Task: estimate the HSE06 hybrid DFT result for PtRhB2 (space group No. 22) (remark: doubtful: the cell and its end members may not have kept one structure).
Answer: mixing enthalpy with respect to I4/mmm PtB and I4/mmm RhB 15.79 meV/atom

Q: What does r2SCAN meta-GGA give for RhPt3B4 (space group No. 21) (remark: doubtful: the cell and its end members may not have kept one structure)?
A: The mixing enthalpy with respect to I4/mmm PtB and I4/mmm RhB is -25.03 meV/atom.